First-principles data

crystal	system	method	remark	E_B(Xe 3d5/2) (adsorbate-free surface E_vac = 0, calibrated to one experimental line) [eV]
bare hexagonal La2O3(0001)	Xe atom (bonded to La of the surface) of reacted XeF2 (split into Xe (on La) and 2 × F (on La)), coverage 0.83 per nm²	HSE06 ΔSCF on r2SCAN+rVV10 geometries	its lab check passed, but had no case like this; other products may be lower; a little less sure, as it converged slowly	676.10
bare MgO(100) surface	Xe atom (no bond to the surface) of reacted XeF2 (split into Xe (with no bond to the surface) and 2 × F (on Mg)), 0.71 nm⁻² coverage	PBEsol ΔSCF on r2SCAN+rVV10 geometries	its lab check passed, but had no case like this; other products may be lower	675.12